Relaxed structures from a DFT study of a Ga vacancy near the interface of HfO2 on GaN(0001)

They can include metastable forms and reference structures, such as a clean host or a free molecule. Learned potentials proposed many of the starting structures, and made any amorphous part.

A periodic cell (Ga74H4Hf36N75O73, net moment 3 μB), relaxed in HSE06:
262
Lattice="11.4785 0 0 -0.4415 11.47 0 0.3635 -0.1144 23.3649" pbc="T T T"
N 6.727 0.42 0.083
N 8.955 2.602 0.091
N 5.784 3.38 0.078
N 2.572 3.975 0.119
N 4.895 6.389 0.123
N 1.839 7.026 0.141
N 10.252 7.872 0.1
N 0.996 10.252 0.112
N 0.573 1.59 0.201
N 10.976 4.723 0.154
N 7.001 8.636 0.211
N 4.17 9.343 0.217
N 8.01 5.638 0.276
N 9.334 10.926 0.333
N 3.672 0.978 0.369
Ga 4.38 4.572 0.712
Ga 0.556 8.427 0.703
Ga 8.82 9.077 0.727
Ga 8.489 0.845 0.791
Ga 10.736 2.913 0.824
Ga 7.552 3.789 0.782
Ga 1.26 5.264 0.792
Ga 9.835 6.109 0.828
Ga 5.842 10.077 0.846
Ga 2.799 10.59 0.758
Ga 5.401 1.628 0.861
Ga 2.251 2.201 0.892
Ga 6.633 6.862 0.948
Ga 3.557 7.607 0.893
Ga -0.333 11.383 0.989
N 4.453 4.574 2.71
N 0.514 8.391 2.709
N 8.884 9.137 2.728
N 2.729 10.659 2.749
N 8.476 0.764 2.758
N 5.391 1.544 2.791
N 2.28 2.257 2.843
N 10.686 3.004 2.793
N 7.582 3.816 2.757
N 1.354 5.318 2.754
N 9.778 6.102 2.784
N 3.578 7.617 2.821
N 5.826 9.978 2.801
N 6.666 6.857 2.852
N -0.366 11.415 2.885
Ga 6.718 0.275 3.43
Ga 3.617 0.976 3.369
Ga 8.91 2.537 3.415
Ga 5.802 3.336 3.389
Ga 2.699 4.059 3.368
Ga 11.086 4.803 3.413
Ga 8.021 5.59 3.431
Ga 4.89 6.332 3.43
Ga 1.796 7.102 3.4
Ga 10.225 7.896 3.384
Ga 7.132 8.668 3.413
Ga 4.057 9.416 3.406
Ga 0.984 10.136 3.424
Ga 9.316 10.913 3.416
Ga 0.526 1.751 3.451
N 3.779 0.816 5.285
N 5.813 3.311 5.347
N 2.758 4.294 5.291
N 6.719 0.237 5.374
N 0.297 1.707 5.36
N 8.896 2.533 5.38
N 11.081 4.827 5.379
N 8.01 5.596 5.383
N 4.919 6.355 5.377
N 1.807 7.118 5.366
N 10.211 7.887 5.357
N 7.13 8.65 5.37
N 4.049 9.389 5.365
N 0.951 10.149 5.38
N 9.324 10.917 5.371
Ga 8.476 0.738 6.022
Ga 5.414 1.53 5.998
Ga 7.578 3.811 6.004
Ga 4.516 4.571 6.021
Ga 1.336 5.352 6.042
Ga 9.77 6.114 6.018
Ga 6.681 6.876 6.013
Ga 3.581 7.615 6.004
Ga 0.485 8.377 6.026
Ga 8.885 9.146 6.029
Ga 5.807 9.921 6.003
Ga 2.703 10.631 6.027
Ga 11.096 11.396 6.031
Ga 10.641 3.08 6.072
N 5.387 1.496 7.918
N 4.49 4.571 7.944
N 11.528 -0.029 7.964
N 8.464 0.723 7.973
N 2.266 2.266 7.963
N 10.655 3.055 8.022
N 7.578 3.8 7.953
N 1.367 5.34 7.986
N 9.769 6.104 7.98
N 6.671 6.874 7.973
N 3.575 7.623 7.965
N 0.481 8.382 7.982
N 8.886 9.154 7.985
N 5.799 9.91 7.951
N 2.711 10.664 7.953
Ga 3.589 1.02 8.495
Ga 5.801 3.273 8.547
Ga 2.712 4.017 8.507
Ga 6.686 0.214 8.589
Ga 0.549 1.756 8.561
Ga 8.883 2.503 8.594
Ga 7.996 5.595 8.59
Ga 4.9 6.353 8.602
Ga 1.816 7.121 8.615
Ga 7.12 8.661 8.638
Ga 4.042 9.407 8.601
Ga 0.936 10.181 8.578
Ga 9.347 10.926 8.648
Ga 11.086 4.849 8.654
Ga 10.19 7.882 8.651
N 3.642 1.003 10.446
N 6.696 0.198 10.532
N 5.81 3.254 10.467
N 2.759 4.044 10.471
N 7.973 5.586 10.539
N 0.931 10.195 10.507
N 0.552 1.759 10.565
N 8.883 2.482 10.562
N 4.875 6.355 10.565
N 1.793 7.119 10.595
N 10.183 7.88 10.607
N 7.11 8.675 10.59
N 4.026 9.413 10.553
N 9.371 10.932 10.609
N 11.097 4.856 10.656
Ga 2.363 2.267 11.092
Ga 10.67 3.022 11.067
Ga 7.541 3.783 11.059
Ga 4.514 4.525 11.113
Ga 1.466 5.276 11.128
Ga 6.661 6.892 11.147
Ga 0.463 8.449 11.125
Ga 2.705 10.724 11.076
Ga 8.435 0.666 11.168
Ga 5.384 1.486 11.153
Ga 3.56 7.655 11.193
Ga 11.575 -0.018 11.25
Ga 9.697 6.12 11.3
Ga 8.873 9.158 11.343
Ga 5.766 9.938 11.269
O 10.592 2.79 12.92
O 7.51 3.68 12.928
O 4.793 4.226 12.942
O 2.051 5.271 12.945
H 8.847 9.246 12.898
O 2.502 11.026 12.863
O 5.364 1.272 12.957
O 2.497 2.392 13.005
O 6.404 6.891 12.99
O 0.629 8.626 12.998
O 0.332 0.08 13.125
O 8.304 0.607 13.091
O 9.262 6.242 13.073
O 3.389 7.864 13.079
O 5.643 9.918 13.13
Hf 8.814 2.467 13.897
Hf 1.535 7.048 13.893
Hf 0.7 1.934 13.967
Hf 6.425 5.095 14.086
Hf 3.916 0.828 14.159
Hf 5.139 8.037 14.183
Hf 3.333 4.342 14.327
Hf 1.227 10.205 14.33
O 4.697 6.032 14.615
Hf 6.878 11.084 14.617
O 11.44 5.991 14.692
O 8.99 4.094 15.049
Hf 9.43 6.186 15.007
O 6.812 9.008 14.985
O 1.874 0.814 15.146
O 1.478 3.415 15.193
O 3.079 10.462 15.168
O 10.46 1.835 15.359
O 3.972 2.532 15.446
O 2.414 5.913 15.425
O 5.568 0.386 15.544
O 7.743 1.706 15.502
O 1.45 8.285 15.477
O 7.433 6.288 15.559
O 6.024 4.089 15.78
O 11.327 10.165 15.796
O 8.541 10.736 15.87
O 4.285 8.382 16.109
O 9.689 7.944 16.224
Hf 0.697 4.952 16.328
Hf 10.722 0.186 16.67
Hf 6.02 2.223 16.694
Hf 7.842 8.87 16.66
Hf 9.378 3.141 16.892
O 9.978 5.267 16.858
Hf 4.191 10.39 16.854
Hf 2.531 2.214 17.031
Hf 2.984 7.125 17.002
O 6.232 10.164 17.144
Hf 0 8.588 17.163
O 4.657 5.864 17.317
O 2.433 4.342 17.356
Hf 6.684 5.458 17.412
O 0.849 1.218 17.548
O 0.731 6.598 17.504
O 7.547 3.447 17.573
O 11.375 3.617 17.62
O 3.55 0.517 17.709
O 6.924 7.498 17.89
O 2.063 8.894 17.863
O 9.812 1.442 18.032
O 4.427 2.823 18.099
O 10.634 10.2 18.183
O 6.116 0.918 18.349
O 8.2 9.576 18.671
Hf 3.832 4.728 18.796
O 8.411 5.789 18.828
Hf 10.378 5.618 18.86
O 4.419 9.848 18.85
O 3.068 6.713 19.074
O 10.432 7.643 19.122
Hf 11.533 2.263 19.194
O 5.87 4.838 19.241
Hf 6.38 10.564 19.166
O 2.133 2.745 19.335
Hf 4.343 1.146 19.611
O 10.081 3.722 19.652
Hf 7.912 7.588 19.71
Hf 2.855 8.92 19.715
Hf 9.653 10.475 19.945
O 11.409 0.561 20.306
O 8.366 0.165 20.428
O 6.439 8.909 20.433
O 2.338 10.701 20.365
O 5.723 0.06 20.738
O 5.557 2.501 20.693
O 1.359 5.118 20.784
O 1.355 7.891 20.849
O 3.908 4.702 20.952
O 9.042 8.74 20.993
Hf 6.168 4.403 21.146
O 10.067 5.898 21.075
O 4.004 7.925 21.13
O 6.889 6.457 21.179
O 11.16 9.865 21.246
O 2.958 1.474 21.331
O 11.679 2.842 21.298
O 7.941 3.407 21.277
Hf 10.841 7.829 21.296
Hf 2.144 3.34 21.429
Hf 2.643 6.438 21.43
Hf 7.103 1.335 21.493
Hf 1.444 -0.06 21.612
Hf 10.004 3.925 21.679
Hf 5.784 8.021 22.064
H 3.975 0.971 22.717
H 8.271 5.759 22.651
H 9.803 10.808 22.689

A periodic cell (Ga74H4Hf36N75O73, charge -1, net moment 2 μB), relaxed in HSE06:
262
Lattice="11.4785 0 0 -0.4415 11.47 0 0.3635 -0.1144 23.3649" pbc="T T T"
N 6.728 0.422 0.081
N 8.952 2.603 0.08
N 5.786 3.381 0.062
N 2.57 3.981 0.101
N 10.974 4.726 0.14
N 4.894 6.391 0.113
N 1.838 7.029 0.144
N 10.251 7.875 0.101
N 0.995 10.253 0.111
N 0.576 1.593 0.185
N 7.001 8.638 0.211
N 4.169 9.345 0.214
N 8.009 5.641 0.273
N 9.333 10.929 0.333
N 3.671 0.98 0.36
Ga 4.378 4.571 0.723
Ga 0.556 8.429 0.713
Ga 8.82 9.08 0.735
Ga 8.488 0.848 0.795
Ga 10.734 2.916 0.82
Ga 7.551 3.791 0.783
Ga 1.261 5.262 0.804
Ga 9.835 6.109 0.832
Ga 2.799 10.594 0.762
Ga 5.399 1.631 0.861
Ga 2.252 2.21 0.895
Ga 3.556 7.606 0.902
Ga 5.842 10.08 0.851
Ga 6.632 6.862 0.953
Ga -0.331 11.389 0.989
N 4.458 4.575 2.696
N 1.351 5.321 2.744
N 0.515 8.395 2.71
N 8.884 9.142 2.731
N 2.73 10.662 2.746
N 8.475 0.768 2.759
N 5.391 1.547 2.785
N 2.282 2.265 2.827
N 10.685 3.008 2.784
N 7.583 3.818 2.753
N 9.778 6.106 2.782
N 3.579 7.618 2.823
N 5.826 9.981 2.802
N 6.666 6.861 2.851
N -0.366 11.42 2.882
Ga 6.715 0.281 3.434
Ga 3.611 0.989 3.365
Ga 0.536 1.763 3.445
Ga 8.912 2.543 3.419
Ga 5.797 3.342 3.394
Ga 11.093 4.807 3.418
Ga 8.022 5.593 3.434
Ga 4.886 6.324 3.445
Ga 1.796 7.095 3.415
Ga 10.227 7.898 3.389
Ga 7.131 8.669 3.419
Ga 4.055 9.417 3.412
Ga 0.985 10.141 3.429
Ga 9.319 10.919 3.42
Ga 2.706 4.075 3.456
N 3.791 0.803 5.274
N 0.271 1.702 5.347
N 5.813 3.32 5.345
N 2.737 4.193 5.31
N 6.718 0.243 5.376
N 8.897 2.54 5.382
N 11.089 4.834 5.377
N 8.018 5.602 5.384
N 4.937 6.365 5.382
N 1.799 7.138 5.37
N 10.211 7.894 5.359
N 7.133 8.657 5.373
N 4.049 9.394 5.367
N 0.948 10.159 5.384
N 9.323 10.922 5.374
Ga 8.475 0.746 6.022
Ga 5.408 1.546 5.996
Ga 7.567 3.819 6.002
Ga 4.43 4.557 5.982
Ga 1.411 5.301 5.997
Ga 9.785 6.114 6.016
Ga 6.679 6.876 6.013
Ga 3.58 7.604 5.995
Ga 0.49 8.377 6.027
Ga 8.886 9.149 6.029
Ga 5.806 9.925 6.004
Ga 2.702 10.631 6.034
Ga 11.095 11.398 6.04
Ga 10.648 3.095 6.073
N 5.383 1.493 7.92
N 4.486 4.567 7.935
N 11.524 -0.033 7.972
N 8.463 0.723 7.976
N 2.258 2.236 8.013
N 10.657 3.051 8.026
N 7.578 3.799 7.955
N 1.372 5.334 7.976
N 9.771 6.104 7.981
N 6.673 6.874 7.976
N 3.577 7.62 7.963
N 0.48 8.382 7.987
N 8.885 9.153 7.987
N 5.8 9.91 7.954
N 2.713 10.659 7.96
Ga 3.581 1.021 8.512
Ga 5.791 3.277 8.536
Ga 2.705 3.989 8.479
Ga 6.681 0.217 8.588
Ga 0.557 1.753 8.577
Ga 8.885 2.506 8.59
Ga 11.1 4.849 8.639
Ga 7.998 5.594 8.586
Ga 4.896 6.339 8.586
Ga 1.816 7.107 8.599
Ga 10.192 7.88 8.648
Ga 7.119 8.658 8.635
Ga 4.041 9.4 8.597
Ga 0.937 10.18 8.581
Ga 9.345 10.925 8.648
N 6.699 0.196 10.535
N 3.656 0.99 10.469
N 5.811 3.248 10.467
N 2.761 4.044 10.472
N 7.975 5.585 10.539
N 0.932 10.193 10.514
N 0.542 1.753 10.596
N 8.884 2.482 10.565
N 4.877 6.351 10.561
N 1.793 7.116 10.594
N 10.182 7.878 10.61
N 7.11 8.672 10.59
N 4.028 9.407 10.555
N 9.37 10.927 10.612
N 11.098 4.856 10.655
Ga 2.366 2.264 11.07
Ga 10.67 3.025 11.07
Ga 7.54 3.782 11.053
Ga 4.511 4.521 11.103
Ga 1.469 5.272 11.116
Ga 6.659 6.888 11.139
Ga 0.465 8.444 11.121
Ga 2.708 10.717 11.082
Ga 8.438 0.666 11.164
Ga 5.389 1.483 11.163
Ga 3.562 7.648 11.184
Ga 11.573 -0.023 11.256
Ga 9.7 6.117 11.296
Ga 8.872 9.154 11.342
Ga 5.767 9.935 11.263
O 10.59 2.802 12.93
O 7.51 3.682 12.927
O 4.796 4.225 12.942
O 2.049 5.267 12.946
H 8.843 9.243 12.899
O 2.504 11.014 12.873
O 5.38 1.265 12.973
O 2.509 2.384 13.007
O 6.405 6.892 12.988
O 0.627 8.623 13
O 0.327 0.07 13.136
O 8.31 0.607 13.092
O 9.264 6.241 13.074
O 3.39 7.863 13.077
O 5.644 9.917 13.128
Hf 8.813 2.469 13.894
Hf 1.536 7.045 13.887
Hf 0.706 1.932 13.952
Hf 6.422 5.096 14.081
Hf 3.914 0.828 14.158
Hf 5.139 8.036 14.178
Hf 3.33 4.339 14.319
Hf 1.225 10.202 14.334
O 4.696 6.034 14.612
Hf 6.873 11.087 14.609
O 11.44 5.992 14.693
Hf 9.429 6.184 15.007
O 6.807 9.012 14.987
O 1.866 0.814 15.148
O 8.988 4.095 15.051
O 1.48 3.412 15.189
O 3.073 10.468 15.18
O 10.457 1.834 15.358
O 2.414 5.909 15.422
O 5.567 0.384 15.549
O 7.738 1.708 15.5
O 3.973 2.529 15.452
O 1.454 8.279 15.478
O 7.433 6.289 15.559
O 6.025 4.09 15.777
O 11.323 10.157 15.8
O 8.536 10.738 15.868
O 4.285 8.386 16.108
O 9.684 7.941 16.229
Hf 0.699 4.947 16.323
Hf 10.724 0.187 16.663
Hf 6.018 2.225 16.69
Hf 7.838 8.875 16.662
Hf 9.38 3.139 16.892
O 9.983 5.262 16.86
Hf 4.191 10.393 16.859
Hf 2.525 2.216 17.035
Hf 2.981 7.128 16.994
Hf -0.004 8.585 17.173
O 6.229 10.163 17.153
O 4.658 5.865 17.311
O 2.434 4.345 17.356
Hf 6.684 5.46 17.411
O 0.726 6.592 17.505
O 0.85 1.203 17.551
O 7.547 3.451 17.572
O 11.385 3.596 17.598
O 3.551 0.523 17.713
O 6.917 7.502 17.89
O 2.056 8.894 17.864
O 9.81 1.439 18.03
O 4.429 2.829 18.101
O 10.628 10.202 18.183
O 6.117 0.921 18.345
O 8.195 9.578 18.674
Hf 3.832 4.738 18.796
O 8.416 5.804 18.823
Hf 10.384 5.633 18.857
O 4.415 9.851 18.855
O 3.07 6.719 19.062
O 10.452 7.657 19.117
Hf 11.533 2.262 19.19
O 5.872 4.849 19.242
Hf 6.376 10.568 19.173
O 2.128 2.739 19.324
Hf 4.347 1.161 19.609
O 10.089 3.733 19.638
Hf 7.901 7.593 19.713
Hf 2.853 8.911 19.717
Hf 9.651 10.478 19.945
O 11.409 0.562 20.305
O 8.366 0.169 20.431
O 6.432 8.913 20.438
O 2.333 10.685 20.378
O 5.724 0.071 20.739
O 5.563 2.509 20.687
O 1.371 5.116 20.775
O 3.913 4.703 20.948
O 1.357 7.883 20.856
O 9.042 8.738 20.988
O 10.072 5.905 21.066
O 4.004 7.915 21.128
Hf 6.165 4.411 21.154
O 6.891 6.461 21.18
O 11.157 9.868 21.248
O 2.961 1.475 21.316
O 11.675 2.845 21.288
O 7.944 3.418 21.268
Hf 10.844 7.834 21.303
Hf 2.141 3.34 21.434
Hf 2.646 6.434 21.449
Hf 7.106 1.346 21.499
Hf 1.444 -0.06 21.617
Hf 10.006 3.93 21.674
Hf 5.779 8.024 22.077
H 8.27 5.763 22.649
H 3.978 0.97 22.709
H 9.799 10.811 22.689

A periodic cell (Ga74H4Hf36N75O73, charge -2, net moment 1 μB), relaxed in HSE06:
262
Lattice="11.4785 0 0 -0.4415 11.47 0 0.3635 -0.1144 23.3649" pbc="T T T"
N 6.721 0.441 0.072
N 8.942 2.64 0.124
N 5.755 3.427 0.087
N 4.882 6.42 0.146
N 10.257 7.889 0.083
N 0.985 10.294 0.124
N 0.592 1.662 0.191
N 2.567 4.008 0.184
N 10.963 4.739 0.213
N 1.852 7.065 0.174
N 7.007 8.654 0.198
N 4.165 9.37 0.207
N 3.648 1.025 0.344
N 8.004 5.66 0.261
N 9.351 10.965 0.33
Ga 0.555 8.456 0.696
Ga 8.833 9.102 0.704
Ga 2.799 10.628 0.743
Ga 8.485 0.875 0.779
Ga 5.387 1.664 0.839
Ga 7.527 3.82 0.786
Ga 4.358 4.607 0.759
Ga 1.257 5.304 0.834
Ga 9.827 6.139 0.832
Ga 5.843 10.094 0.832
Ga 10.724 2.943 0.874
Ga 3.553 7.642 0.918
Ga 2.245 2.249 0.969
Ga 6.633 6.883 0.954
Ga -0.314 11.459 1.008
N 8.467 0.785 2.737
N 4.45 4.601 2.732
N 0.512 8.414 2.699
N 8.886 9.158 2.704
N 2.74 10.687 2.732
N 5.39 1.568 2.772
N 7.574 3.848 2.751
N 1.36 5.345 2.778
N 9.769 6.135 2.781
N 3.582 7.646 2.837
N 5.83 9.998 2.788
N 0.083 0.002 2.916
N 2.275 2.278 2.894
N 10.704 3.007 2.854
N 6.668 6.882 2.851
Ga 6.713 0.297 3.415
Ga 3.62 1.004 3.372
Ga 8.896 2.56 3.396
Ga 5.795 3.364 3.391
Ga 11.089 4.839 3.405
Ga 8.021 5.615 3.437
Ga 4.891 6.352 3.448
Ga 1.797 7.124 3.417
Ga 10.227 7.923 3.381
Ga 7.137 8.69 3.408
Ga 4.062 9.441 3.404
Ga 0.99 10.158 3.397
Ga 9.309 10.936 3.384
Ga 2.705 4.089 3.498
Ga 0.554 1.789 3.645
N 3.804 0.814 5.28
N 8.832 2.553 5.345
N 5.809 3.341 5.341
N 0.954 10.152 5.346
N 9.269 10.902 5.327
N 6.716 0.252 5.358
N 2.741 4.183 5.366
N 11.084 4.869 5.355
N 8.02 5.619 5.387
N 4.944 6.386 5.383
N 1.807 7.151 5.372
N 10.213 7.913 5.353
N 7.128 8.664 5.364
N 4.056 9.41 5.361
N 0.375 1.732 5.583
Ga 10.571 3.118 5.949
Ga 11.036 11.356 5.92
Ga 8.475 0.758 6.002
Ga 5.431 1.564 5.978
Ga 7.556 3.84 6.005
Ga 4.447 4.585 5.98
Ga 1.405 5.318 5.989
Ga 9.789 6.134 6.015
Ga 6.685 6.892 6.014
Ga 3.587 7.62 5.995
Ga 0.495 8.388 6.022
Ga 8.876 9.152 6.026
Ga 5.812 9.939 5.999
Ga 2.697 10.633 6.008
Ga 0.669 1.814 7.673
N 11.561 -0.032 7.88
N 5.436 1.511 7.897
N 10.688 3.09 7.931
N 4.542 4.589 7.927
N 2.734 10.667 7.934
N 8.506 0.744 7.955
N 7.62 3.807 7.957
N 1.393 5.359 7.964
N 9.802 6.12 7.977
N 6.706 6.893 7.972
N 3.604 7.629 7.96
N 0.505 8.408 7.98
N 8.915 9.181 7.983
N 5.825 9.928 7.95
N 2.288 2.256 8.44
Ga 3.695 0.969 8.513
Ga 5.836 3.288 8.546
Ga 2.768 4.102 8.494
Ga 6.737 0.231 8.586
Ga 8.963 2.518 8.581
Ga 11.127 4.844 8.631
Ga 8.031 5.608 8.584
Ga 4.938 6.363 8.602
Ga 1.836 7.135 8.599
Ga 10.218 7.899 8.645
Ga 7.153 8.675 8.637
Ga 4.067 9.406 8.595
Ga 0.949 10.218 8.568
Ga 9.406 10.966 8.633
N 6.759 0.205 10.524
N 3.754 0.959 10.454
N 5.854 3.245 10.468
N 2.826 4.11 10.46
N 8.012 5.592 10.528
N 4.054 9.41 10.547
N 0.955 10.22 10.5
Ga 2.341 2.252 10.559
N 8.966 2.494 10.556
N 11.135 4.861 10.647
N 4.92 6.359 10.567
N 1.823 7.132 10.58
N 10.216 7.89 10.602
N 7.148 8.675 10.585
N 9.431 10.951 10.596
Ga 7.592 3.784 11.042
Ga 4.562 4.52 11.137
Ga 1.506 5.283 11.122
Ga 0.501 8.458 11.114
Ga 2.736 10.724 11.081
Ga 8.495 0.683 11.168
Ga 5.446 1.485 11.196
Ga 10.718 3.052 11.175
Ga 6.701 6.89 11.162
Ga 3.593 7.649 11.187
Ga 5.803 9.941 11.249
Ga 11.61 -0.031 11.332
N 0.673 1.812 11.274
Ga 9.731 6.126 11.294
Ga 8.909 9.173 11.327
O 2.454 11.057 12.85
O 7.529 3.67 12.89
O 2.079 5.262 12.934
H 8.87 9.27 12.883
O 5.52 1.176 12.999
O 4.88 4.241 12.957
O 6.442 6.856 13.001
O 0.657 8.61 12.985
O 8.37 0.625 13.082
O 2.83 2.438 13.125
O 10.58 2.935 13.069
O 9.256 6.258 13.061
O 3.406 7.842 13.073
O 5.669 9.9 13.094
O 0.254 -0.034 13.239
Hf 0.903 1.935 13.587
Hf 8.817 2.478 13.938
Hf 1.54 7.021 13.9
Hf 3.96 0.807 14.113
Hf 6.49 5.057 14.125
Hf 5.137 7.962 14.193
Hf 3.354 4.252 14.295
Hf 1.19 10.2 14.345
O 4.737 6.018 14.634
O 11.415 5.978 14.649
Hf 6.846 11.083 14.554
O 1.423 3.374 15.041
Hf 9.398 6.205 15.003
O 6.754 9.019 14.984
O 1.884 0.86 15.075
O 8.72 4.159 15.067
O 3.05 10.442 15.152
O 2.408 5.861 15.41
O 7.622 1.687 15.471
O 10.274 1.901 15.464
O 4.074 2.451 15.477
O 1.395 8.262 15.48
O 5.558 0.284 15.566
O 7.399 6.386 15.627
O 5.976 4.092 15.821
O -0.133 10.205 15.85
O 8.49 10.712 15.881
O 4.229 8.315 16.125
Hf 0.675 4.857 16.236
O 9.674 7.942 16.226
Hf 10.643 0.217 16.64
Hf 5.988 2.171 16.693
Hf 7.764 8.781 16.66
O 9.973 5.247 16.769
Hf 4.166 10.309 16.834
Hf 2.507 2.065 16.864
Hf 9.316 3.141 16.915
Hf 2.928 7.035 17.029
O 2.403 4.143 17.224
Hf -0.013 8.572 17.166
O 6.196 10.064 17.189
Hf 6.572 5.426 17.439
O 4.53 5.77 17.359
O 0.736 6.512 17.436
O 0.821 1.265 17.569
O 7.468 3.404 17.604
O 3.485 0.397 17.691
O 11.291 3.662 17.651
O 2.045 8.827 17.887
O 6.81 7.463 17.959
O 9.776 1.452 18.062
O 4.275 2.663 18.186
O 10.614 10.204 18.172
O 6.101 0.864 18.35
O 8.404 5.789 18.733
O 8.202 9.498 18.66
Hf 3.666 4.556 18.831
Hf 10.375 5.599 18.776
O 4.386 9.875 18.884
O 2.946 6.584 19.131
O 10.568 7.615 19.079
Hf 11.501 2.322 19.221
O 5.754 4.738 19.247
Hf 6.391 10.5 19.165
O 1.91 3.189 19.499
Hf 4.335 0.969 19.602
O 10.035 3.763 19.665
Hf 7.884 7.523 19.737
Hf 2.84 8.879 19.731
Hf 9.666 10.451 19.918
O 11.439 0.553 20.275
O 8.376 0.127 20.403
O 2.385 10.684 20.395
O 6.454 8.879 20.454
O 5.52 2.406 20.731
O 5.75 -0.022 20.759
O 1.389 7.926 20.904
O 9.07 8.694 20.944
O 3.816 4.655 20.995
O 9.942 5.941 21.027
Hf 6.078 4.321 21.15
O 4.023 7.911 21.104
O 2.846 1.513 21.189
O 1.185 5.209 21.165
O 6.832 6.402 21.17
O 11.162 9.849 21.228
O 11.516 2.804 21.35
O 7.896 3.374 21.277
Hf 10.868 7.787 21.267
Hf 7.109 1.288 21.467
Hf 2.656 6.411 21.473
Hf 1.437 -0.066 21.588
Hf 1.972 3.352 21.569
Hf 9.93 3.968 21.692
Hf 5.766 8.005 22.077
H 8.24 5.787 22.64
H 3.937 1.044 22.698
H 9.836 10.852 22.688
